Calculations on TaW3 (space group Fm-3m) with EAM (force field) yield a bulk modulus of 278 GPa.
With PBE+D3(BJ), we obtain for ordered InAl₀.₅Ga₀.₅S₃ (space group P1, triclinic) an electron effective mass of 0.27 electron masses.
Calculations on manganese replacing copper in roquesite (copper indium disulfide) (1/8 substitution) with DFT (PBE) (remark: doubtful: the moment doesn't fit the electron count, so bands are partly filled on this k-mesh) yield a net spin moment of the cell of 4.666 μB and a largest spin moment on one atom of 3.856 μB.
Calculations on a (112̄0)-oriented surface of RbYS₂ (rubidium yttrium sulfide) (space group R3̄m, rhombohedral) (4.1 Å slab) with DFT (PBEsol) yield an ionization energy of 5.1 eV.
With DFT (PBE), we obtain for a (100)-oriented surface of δ-TaNi₃ (4.3 Å slab) a work function of 4.9 eV.
Calculations on the (100) surface of Cu3BrI2 (space group Imm2) (4.2 Å film) with PW91 yield an electron affinity of 2.3 eV.
With DFT (r2SCAN), we obtain for a neutral Li interstitial in Na7Al3O8 (space group P-1) (36-atom cell) a largest shift of a host atom of 1.438 Å.
Calculations on the (11-20) surface of PbSnSTe (space group R3m) (4.3 Å film) with hybrid DFT (HSE06) yield a theoretical band gap of 1.8 eV.